Simulation summary

Formula  System  Functional  Remark  Result
Al(CH₃)₂Cl₂(ads) → Al(CH₃)Cl₂(ads) + CH₃(ads) on Al/Cu-terminated θ CuAl₂(101)  -  harmonic transition-state theory on RPBE//rev-vdW-DF2  DFT didn't follow the whole path  log10 of the forward rate constant in s⁻¹ at 200 °C 4.2; log10 of the forward rate constant in s⁻¹ at 300 °C 5.6; log10 of the forward rate constant in s⁻¹ at 400 °C 6.6; base-10 logarithm of the per-site reverse rate constant in s⁻¹ at 300 °C and unit coverages 3.6
reaction NiCp2* → Ni(Cp)* + (Cp)* on Ni(111)  -  harmonic transition-state theory on RPBE//rev-vdW-DF2  the path may rise further; only an estimate, as no saddle converged  log10 of the forward rate constant in s⁻¹ at 200 °C 5.3; log10 of the forward rate constant in s⁻¹ at 300 °C 6.4; log10 of the forward rate constant in s⁻¹ at 400 °C 7.2; base-10 logarithm of the per-site reverse rate constant in s⁻¹ at 300 °C and unit coverages -6.3; log10 of the reaction probability per incident gas molecule at 300 °C -11.4
reaction CH3OH* → CH3* + OH* on Ru(0001) precovered with 1.3 dmbd per nm²  1.59 nm² cell, dmbd: 2,3-dimethylbutadiene  harmonic transition-state theory on optB88-vdW//rev-vdW-DF2  the same calculation in rev-vdW-DF2 missed its lab check on clean surfaces' barriers; only an estimate, as no saddle converged  log10 of the forward rate constant in s⁻¹ at 200 °C 0.8; log10 of the forward rate constant in s⁻¹ at 300 °C 2.9; log10 of the forward rate constant in s⁻¹ at 400 °C 4.4; base-10 logarithm of the per-site reverse rate constant in s⁻¹ at 300 °C and unit coverages -4.3; log10 of the probability of reaction per impinging gas molecule at 300 °C, provided the layer does not block it -7.7
loss of one H atom from adsorbed CH₂C(C)O to the Al/Ru-terminated RuAl(110) surface, leaving CHC(C)O* and H*  -  harmonic transition-state theory on RPBE//rev-vdW-DF2  -  log10 of the forward rate constant in s⁻¹ at 200 °C -0.4; log10 of the forward rate constant in s⁻¹ at 300 °C 2.0; log10 of the forward rate constant in s⁻¹ at 400 °C 3.6; base-10 logarithm of the per-site reverse rate constant in s⁻¹ at 300 °C and unit coverages 2.5
conversion of surface-bound CH₃CH(CH₃)OH to surface-bound CH₃CH(CH₃)O and one H adatom on Ir(111) with acac preadsorbed at an areal density of 3.1 nm⁻²  1.61 nm² cell, acac: acetylacetonate  harmonic transition-state theory on RPBE//rev-vdW-DF2  the layer has a lower arrangement that the search missed; the search may have missed a lower arrangement of the layer; may be too fast, as any rise to the separated fragments isn't counted; the reactant is unbound in this method, so this means little  log10 of the forward rate constant in s⁻¹ at 200 °C 2.0; log10 of the forward rate constant in s⁻¹ at 300 °C 3.8; log10 of the forward rate constant in s⁻¹ at 400 °C 5.1
*CH₃CH(CH₃)OH → *CH₃CH(CH₃)O + *H over Pt(111)  -  harmonic transition-state theory on r2SCAN+rVV10//rev-vdW-DF2  the same calculation in rev-vdW-DF2 missed its lab check on barriers  log10 of the forward rate constant in s⁻¹ at 200 °C 5.3; log10 of the forward rate constant in s⁻¹ at 300 °C 6.5; log10 of the forward rate constant in s⁻¹ at 400 °C 7.3; base-10 logarithm of the per-site reverse rate constant in s⁻¹ at 300 °C and unit coverages 7.0; log10 of the reaction probability per incident gas molecule at 300 °C -2.0
elementary step SiH₄* → SiH₃* + H* on the Si termination of tetragonal MoSi₂(112) at 8.1 nm⁻² Cl precoverage  supercell area of 1.24 nm²  harmonic transition-state theory on optB88-vdW//rev-vdW-DF2  the same calculation in rev-vdW-DF2 missed its lab check on clean surfaces' barriers; the surface itself rearranges; the layer has a lower arrangement that the search missed; the layer rearranges into a higher form than its reference, and a lower one may exist; may include a further rebuilding of the surface; a lower path, on which other bonds change too, may exist  log10 of the forward rate constant in s⁻¹ at 200 °C -3.8; log10 of the forward rate constant in s⁻¹ at 300 °C -1.2; log10 of the forward rate constant in s⁻¹ at 400 °C 0.6
Pt(CH₂CHCH₂)₂* → Pt(CH₂CHCH₂)(CH₂CHCH)* + H* on Si-terminated PtSi(011) (b < a < c) with 5.7 Cl nm⁻² preadsorbed  supercell area of 1.58 nm²  harmonic transition-state theory on r2SCAN+rVV10//rev-vdW-DF2  the same calculation in rev-vdW-DF2 missed its lab check on clean surfaces' barriers; the layer rearranges into a higher form than its reference, and a lower one may exist; the barrier may be too low, as DFT didn't follow the whole path; may be too fast, as any rise to the separated fragments isn't counted  log10 of the forward rate constant in s⁻¹ at 200 °C 3.4; log10 of the forward rate constant in s⁻¹ at 300 °C 5.0; log10 of the forward rate constant in s⁻¹ at 400 °C 6.2; log10 of the probability of reaction per impinging gas molecule at 300 °C, provided the layer does not block it -7.2
reaction MoCp2Cl2* + Zn* → MoCp2Cl* + ZnCl* on Mo(110)  -  harmonic transition-state theory on RPBE//rev-vdW-DF2  the barrier may be far too high, as the path may not begin at the reactant's lowest pose; DFT didn't follow the whole path  log10(k_f/s⁻¹) at 200 °C, per site at unit coverages -0.8; log10(k_f/s⁻¹) at 300 °C, per site at unit coverages 1.6; log10(k_f/s⁻¹) at 400 °C, per site at unit coverages 3.4
the reaction cyclo[CH2CH2CH2CH2CH2]* → cyclo[CH2CH2CH2CH2CH]* + H* on Si/Ti-terminated Ti5Si3(0001)  -  harmonic transition-state theory on r2SCAN+rVV10//rev-vdW-DF2  the same calculation in rev-vdW-DF2 missed its lab check on barriers; run without spin, with rev-vdW-DF2's change with spin added; the program warned about an electronic state  log10 of the forward rate constant in s⁻¹ at 200 °C 11.1; log10 of the forward rate constant in s⁻¹ at 300 °C 11.4; log10 of the forward rate constant in s⁻¹ at 400 °C 11.6; base-10 logarithm of the per-site reverse rate constant in s⁻¹ at 300 °C and unit coverages -6.9; log10 of the reaction probability per incident gas molecule at 300 °C -0.1
CHOH* dissociation to CH* + OH* on Ni₂Al₃(101̄1)-Al  -  harmonic transition-state theory on rev-vdW-DF2  this method missed its lab check on barriers  log10 of the forward rate constant in s⁻¹ at 200 °C 11.1; log10 of the forward rate constant in s⁻¹ at 300 °C 11.5; log10 of the forward rate constant in s⁻¹ at 400 °C 11.8; base-10 logarithm of the per-site reverse rate constant in s⁻¹ at 300 °C and unit coverages -13.4
the reaction AlHCl2* → AlHCl* + Cl* on Al/Cu-terminated η2-CuAl(001) (axes b < c < a)  -  harmonic transition-state theory on RPBE//rev-vdW-DF2  -  log10 of the forward rate constant in s⁻¹ at 200 °C 10.3; log10 of the forward rate constant in s⁻¹ at 300 °C 10.8; log10 of the forward rate constant in s⁻¹ at 400 °C 11.1; base-10 logarithm of the per-site reverse rate constant in s⁻¹ at 300 °C and unit coverages 8.6; log10 of the reaction probability per incident gas molecule at 300 °C 0.0
reaction Cu(cyclo[CCHCHCHCH])(P(CH3)3)* → Cu(P(CH3)3)* + cyclo[CCHCHCHCH]* on Cu(111)  -  harmonic transition-state theory on rev-vdW-DF2  this method missed its lab check on barriers; an adsorbate's ring lies on the surface, and has nearly left its metal  log10 of the forward rate constant in s⁻¹ at 200 °C 4.5; log10 of the forward rate constant in s⁻¹ at 300 °C 6.1; log10 of the forward rate constant in s⁻¹ at 400 °C 7.3
dissociative step Si₂H₆* → 2 SiH₃* on the Si-terminated NiSi₂(111) slab precovered to 9.5 Cl nm⁻²  supercell area of 1.15 nm²  harmonic transition-state theory on RPBE//rev-vdW-DF2  the surface itself rearranges; the layer rearranges into a higher form than its reference, and a lower one may exist; no saddle, and the path may rise further; the reactant is unbound in this method, so this means little  log10 of the forward rate constant in s⁻¹ at 200 °C -30.6; log10 of the forward rate constant in s⁻¹ at 300 °C -23.0; log10 of the forward rate constant in s⁻¹ at 400 °C -17.6
reaction NiCp(NO)* → Ni(NO)* + (Cp)* on Ni/Si-terminated NiSi(111) precovered with 7.8 Ni per nm²  supercell area of 1.16 nm²  harmonic transition-state theory on RPBE//rev-vdW-DF2  may be too fast, as any rise to the separated fragments isn't counted  log10 of the forward rate constant in s⁻¹ at 200 °C 9.8; log10 of the forward rate constant in s⁻¹ at 300 °C 10.3; log10 of the forward rate constant in s⁻¹ at 400 °C 10.7; log10 of the reaction probability per incident gas molecule at 300 °C 0.0
SiF₄* dissociation into SiF₃* and F* on Si-terminated NbSi₂(101̄2) with 5.2 preadsorbed Cl atoms per nm²  supercell area of 1.53 nm²  harmonic transition-state theory on optB88-vdW//rev-vdW-DF2  the same calculation in rev-vdW-DF2 missed its lab check on clean surfaces' barriers  log10 of the forward rate constant in s⁻¹ at 200 °C 0.1; log10 of the forward rate constant in s⁻¹ at 300 °C 2.2; log10 of the forward rate constant in s⁻¹ at 400 °C 3.6; base-10 logarithm of the per-site reverse rate constant in s⁻¹ at 300 °C and unit coverages -0.4; log10 of the probability of reaction per impinging gas molecule at 300 °C, provided the layer does not block it -10.1
reaction H₂O₂* → 2 OH* on Rh(111) precovered with 1.9 (EtCp) per nm²  supercell area of 1.57 nm²  harmonic transition-state theory on r2SCAN+rVV10//rev-vdW-DF2  the same calculation in rev-vdW-DF2 missed its lab check on clean surfaces' barriers; the slab's lower magnetic state isn't used  log10 of the forward rate constant in s⁻¹ at 200 °C 13.0; log10 of the forward rate constant in s⁻¹ at 300 °C 13.1; log10 of the forward rate constant in s⁻¹ at 400 °C 13.1; base-10 logarithm of the per-site reverse rate constant in s⁻¹ at 300 °C and unit coverages -14.1
reaction Ni(CH2CHCH2)(Cp)* + H* → Ni(CH2CHCH2)* + CpH* on Al/Ni-terminated NiAl(110) precovered with 10.7 H per nm²  supercell area of 0.94 nm²  harmonic transition-state theory on rev-vdW-DF2  this method missed its lab check on clean surfaces' barriers; the layer rearranges into a higher form than its reference, and a lower one may exist; the path may rise further; only an estimate, as no saddle converged; may be too fast, as any rise to the separated fragments isn't counted  log10(k_f/s⁻¹) at 200 °C, per site at unit coverages -0.6; log10(k_f/s⁻¹) at 300 °C, per site at unit coverages 1.7; log10(k_f/s⁻¹) at 400 °C, per site at unit coverages 3.3
Hf(HF)NF₂* formation from Hf(NH)F₃* on Hf/N-terminated HfN(100)  -  harmonic transition-state theory on RPBE//rev-vdW-DF2  probably too high; no saddle, and the path may rise further  log10 of the forward rate constant in s⁻¹ at 200 °C -16.1; log10 of the forward rate constant in s⁻¹ at 300 °C -10.8; log10 of the forward rate constant in s⁻¹ at 400 °C -7.1
SiH₃N(CH₃)₂* dissociation to SiH₂N(CH₃)₂* and H* on the Co/Si-terminated CoSi(100) surface at a preadsorbed CO coverage of 3.4 nm⁻²  supercell area of 1.17 nm²  harmonic transition-state theory on r2SCAN+rVV10//rev-vdW-DF2  the same calculation in rev-vdW-DF2 missed its lab check on clean surfaces' barriers; an adsorbed state may be short-lived; it may split as it lands; the slab's lower magnetic state isn't used; may be too fast, as any rise to the separated fragments isn't counted  log10 of the forward rate constant in s⁻¹ at 200 °C 12.2; log10 of the forward rate constant in s⁻¹ at 300 °C 12.4; log10 of the forward rate constant in s⁻¹ at 400 °C 12.6
reaction Co(acac)* + H* → Co* + Hacac* on Co/Si-terminated CoSi2(110)  Hacac: acetylacetone (enol), acac: acetylacetonate  harmonic transition-state theory on rev-vdW-DF2  this method missed its lab check on barriers; the saddle is only one stage's, and another may be higher; DFT didn't follow the whole path  log10(k_f/s⁻¹) at 200 °C, per site at unit coverages -1.1; log10(k_f/s⁻¹) at 300 °C, per site at unit coverages 1.4; log10(k_f/s⁻¹) at 400 °C, per site at unit coverages 3.2; base-10 logarithm of the per-site reverse rate constant in s⁻¹ at 300 °C and unit coverages 0.3
splitting of chemisorbed SiClF₃ into adsorbed SiClF₂ and a fluorine adatom on Si-terminated Mo₅Si₃(110)  -  harmonic transition-state theory on optB88-vdW//rev-vdW-DF2  the same calculation in rev-vdW-DF2 missed its lab check on barriers; DFT didn't follow the whole path  log10 of the forward rate constant in s⁻¹ at 200 °C 3.3; log10 of the forward rate constant in s⁻¹ at 300 °C 4.8; log10 of the forward rate constant in s⁻¹ at 400 °C 5.8; base-10 logarithm of the per-site reverse rate constant in s⁻¹ at 300 °C and unit coverages 1.1; log10 of the reaction probability per incident gas molecule at 300 °C -8.1
the reaction Si3H8* → SiH3SiHSiH3* + H* on Si-terminated tetragonal WSi2(112) precovered with 9.6 CO per nm²  1.24 nm² cell  harmonic transition-state theory on optB88-vdW//rev-vdW-DF2  the same calculation in rev-vdW-DF2 missed its lab check on clean surfaces' barriers; the surface itself rearranges; the layer rearranges into a lower form than its reference; the layer has a lower arrangement that the search missed; counts from the reactant's rearranged layer; the top may be too high, as its layer is in a higher form than the reactant's; the search may have missed a lower arrangement of the layer; may include a further rebuilding of the surface; the layer is metastable  log10 of the forward rate constant in s⁻¹ at 200 °C -11.1; log10 of the forward rate constant in s⁻¹ at 300 °C -7.1; log10 of the forward rate constant in s⁻¹ at 400 °C -4.3
reaction Zr(CH₃)Br₃* + H* → ZrBr₃* + CH₄* on Al-terminated D023-ZrAl₃(110)  -  harmonic transition-state theory on rev-vdW-DF2  this method missed its lab check on barriers  log10(k_f/s⁻¹) at 200 °C, per site at unit coverages 2.6; log10(k_f/s⁻¹) at 300 °C, per site at unit coverages 4.5; log10(k_f/s⁻¹) at 400 °C, per site at unit coverages 5.8; base-10 logarithm of the per-site reverse rate constant in s⁻¹ at 300 °C and unit coverages 4.7